First-principles data

1. Si(100)-(2×1) with one NH₂ and one H on each dimer (NH₂ all on the same side of the row) and adsorbed HCOOH, coverage 0.85 per nm², intact: r²SCAN+rVV10 (remark: not checked against measurements; at best metastable, as a reacted form is lower in r2SCAN+rVV10) adsorption energy, negative when adsorption is favourable -0.68 eV
2. gas-phase MoCl₄ + Zn(C₂H₅)₂ ligand-exchange product complex before dissociation into Mo(C₂H₅)Cl₃ and Zn(C₂H₅)Cl, triplet: r²SCAN-D4//ωB97X-D3(BJ) (remark: not checked against measurements) enthalpy at 298 K with respect to the infinitely separated reactants -129.7 kJ/mol
3. the gas-phase silylation RhCl(CO)2 + Si2H6 → Rh(SiH3)(CO)2 + SiH3Cl: r²SCAN-D4//ωB97X-D3(BJ) (remark: not checked against measurements) enthalpy change from reactants to products at 298 K -48.4 kJ/mol
4. Al₇GaN₈ in Cm, No. 8, point defect La_{Ga}, an ordered alloy, with the pure elements as reservoirs: rev-vdW-DF2 with HSE06 band edges (remark: not converged with the cell's size; not checked against measurements) defect formation energy at mid-gap 1.62 eV, ground-state defect charge for EF − EV = Eg/2 0.00 e
5. gas-phase reaction SiH2(NEt2)2 + NH3 → SiH(NH2)(NEt2)2 + H2: CCSD(T)//PBE0-D3(BJ) (remark: not checked against measurements; the barrier from the reactants' complex may be much higher) single-step enthalpy barrier at 298 K from separated reactants 143.1 kJ/mol
6. polar Pca2₁ phase of HfO₂ with 3.12 cat.% Sr and compensating vacancies on 1.56% of O sites, (111) film at -2% biaxial strain, one quasi-random Hf31SrO63 cell, single domain, axis 1 the long one and 3 along the polarization as counted from fluorite: LDA (remark: not checked against measurements) effective thin-film piezoelectric coefficient d33,f (substrate-clamped, along the surface normal) -3.08 pm/V
7. reaction CH₂CHCH* + O* → CHCHCH* + OH* on the Co(0001) surface: r²SCAN+rVV10//rev-vdW-DF2 (remark: the same calculation in rev-vdW-DF2 missed its lab check) ΔE‡ from the separately adsorbed reactants 1.11 eV
8. formation of trigonal-bipyramidal [GeCl₄(OH)]⁻(aq) from octahedral [GeCl₄(OH)(H₂O)]⁻(aq) (both singlets), balanced by liquid water: PBE0-D3(BJ)/SMD//B3LYP-D4 with no outer waters (remark: not checked against measurements) change in standard Gibbs free energy at 25 °C -27.0 kJ/mol
9. isolated neutral K–Ta atom pair, lowest electronic state found, head-on collision, by centre-of-mass energy: scalar-relativistic PBE0 (remark: not checked against measurements; lacks spin-orbit coupling, which matters here) internuclear separation at closest approach for E = 1 eV 2.254 Å, internuclear separation at closest approach for E = 3 eV 1.976 Å, internuclear separation at closest approach for E = 10 eV 1.662 Å, internuclear separation at closest approach for E = 30 eV 1.385 Å, internuclear separation at closest approach for E = 100 eV 1.087 Å
10. gas-phase dissociative electron attachment e⁻ + Mg(NH2)(OiPr) → Mg(OiPr) + NH2⁻: r²SCAN-D4//ωB97X-D3(BJ) (remark: not checked against measurements) minimum energy thermochemically required for the reaction at 0 K 2.75 eV
11. SiClCH₃(a) → SiCH₃(a) + Cl(a) on the Ru(0001) facet: harmonic transition-state theory on r²SCAN+rVV10//rev-vdW-DF2 (remark: the same calculation in rev-vdW-DF2 missed its lab check on barriers) log10 of the rate constant of the forward reaction in s⁻¹ at 200 °C 12.3, log10 of the rate constant of the forward reaction in s⁻¹ at 300 °C 12.3, log10 of the rate constant of the forward reaction in s⁻¹ at 400 °C 12.3, log10 of the reverse rate constant in s⁻¹ at 300 °C, per site at unit coverages 4.9
12. amorphous In-Ga-Zn oxide (In:Ga:Zn = 5:1:3), O atom (neighbours Zn at 1.91 Å (which has 4 O), In at 2.06 Å (3 O), In at 2.16 Å (6 O), Zn at 2.21 Å (5 O); 3.43 Å from the defect) at an O vacancy holding one H (charge 0; as H on metal; the missing O was bonded to 2 In, 1 Ga and 1 Zn; nearest metals Ga at 2.0 Å, In at 2.1 Å, In at 2.2 Å, Zn at 2.4 Å and In at 3.4 Å): HSE06 on r²SCAN geometries (remark: a learned potential made the glass; this form is never the stable one in HSE06) s-projected atomic spin population (PAW sphere) 0.003 electrons, l = 1 projected spin population in the atom's PAW augmentation sphere 0.049 electrons
13. amorphous Al2O3 with 7.2 OH per nm², bis(ethylcyclopentadienyl)ruthenium adsorbed on a full inhibitor layer of (dimethylamino)trimethylsilane (bound by SiMe3(NMe2) + H* → SiC3H9* + C2H7N; 2.7 per nm²), less one molecule per cell,, 1.11 nm² cell: transition-state theory on rev-vdW-DF2//r²SCAN+rVV10 (remark: not checked against measurements; one patch of a glass that a learned potential made; the slab has a lower form; with estimated vibrations) Ea(molecular desorption, 250 °C) in the Arrhenius rate law 0.72 eV, decadic logarithm of the molecular desorption rate constant in s⁻¹ at 150 °C 9.6, decadic logarithm of the molecular desorption rate constant in s⁻¹ at 250 °C 11.3, decadic logarithm of the molecular desorption rate constant in s⁻¹ at 350 °C 12.4
14. charge-compensated V-doped monoclinic HfO₂ (P21/c) with V on 12.5% of the metal sites and metal vacancies on 3.12% of the metal sites, stress-free, one quasi-random Hf27V4O64 cell: r2SCAN (remark: not checked against measurements) smallest of the three pseudocubic lattice parameters 5.078 Å, intermediate pseudocubic lattice constant 5.119 Å, longest pseudocubic axis 5.334 Å
15. the reactant complex of the gas-phase protolysis BBr3 + CH3OH → BBr2OCH3 + HBr, singlet: ωB97X-D3(BJ) boron–bromine distance for the bond that the reaction cleaves 1.98 Å, B-Br Mayer bond order (bond broken by the reaction) 1.18, hydrogen–oxygen distance for the bond that the reaction cleaves 0.97 Å, H-O Mayer bond order (bond broken by the reaction) 0.90, d(B–O) for the bond formed by the reaction 1.60 Å, B-O Mayer bond order (bond formed by the reaction) 0.74
16. a free-standing (-111) film of 6 cation layers cut from monoclinic (P21/c) HfO2, bare, doped with 2 Al for Hf and 1 O vacancy per 44 Å² cell, dopants in the middle layers: one-shot HSE06 on r²SCAN+rVV10 orbitals and geometries (remark: not checked against measurements) energy to dissolve Al from α-alumina, with the displaced host cations forming monoclinic HfO₂ 1.458 eV per Al
17. Mo in place of one Ru atom 2.2 Å below the Ru/Si-terminated CsCl-type RuSi(110) surface: RPBE on rescaled rev-vdW-DF2 geometries (remark: the same calculation in rev-vdW-DF2 missed its lab check on pure metals) reaction energy ΔE for host + Mo(s) → Mo-substituted host + Ru(s) 1.40 eV, E_segr from a like site at 4.2 Å depth to this site (negative if exothermic) 0.29 eV
18. gaseous Me-amd⁺, rearranged, cation of: the neutral radical of the N,N'-dimethylacetamidinato ligand: ωB97M-V//ωB97X-D3(BJ) multiplicity of the most stable spin state 1
19. polar orthorhombic (Pca21) ZrO2 with Sn on 3.12% of the cation sites and uncompensated vacancies on 1.56% of the O sites, stress-free, one quasi-random Zr31SnO63 cell: r²SCAN+rVV10 effective coordination number of tin 5.4, mean bond length around Sn 2.285 Å, effective coordination number of zirconium 6.7, mean bond length around Zr 2.143 Å, effective coordination number of oxygen 3.4, mean bond length around O 2.144 Å
20. bixbyite indium(III) oxide, point defect Bᵢ, charge +3: HSE06 d(B–In) for the 2nd closest In atom 2.70 Å, B–In stretching force constant for the 2nd nearest In atom 4.9 eV/Å²
21. SiH₂N(CH₃)₂* → N(CH₃)₂* + SiH₂* on Si-terminated NbSi₂(10-12): RPBE//rev-vdW-DF2 (remark: the barrier may be too low, as DFT didn't follow the whole path) intrinsic activation energy of the surface step, from the adsorbed reactant 0.53 eV
22. electron-induced heterolytic cleavage YCl₂Br → YClBr⁺ + Cl⁻ in the gas phase: ωB97M-V//ωB97X-D3(BJ) (remark: not checked against measurements) minimum energy thermochemically required for the reaction at 0 K 8.31 eV
23. monoclinic hafnia in P2₁/c, No. 14, point defect Nᵢ, charge +1, C1 symmetry, local vibrational mode: the only one: r2SCAN fractional contribution of the defect's nitrogen atom to the kinetic energy of the mode 0.51, fraction of the mode's kinetic energy on one O atom 1.46 Å from the defect N atom 0.33, fraction of the mode's kinetic energy on one O atom 1.53 Å from the defect N atom 0.11
24. reaction Mo(N(CH3)2)2* → Mo(CH3NCH2)(N(CH3)2)* + H* on Mo/N-terminated β-Mo2N(001): rev-vdW-DF2 (remark: this method puts whole depositions too far uphill) ΔrE for separately adsorbed species -0.33 eV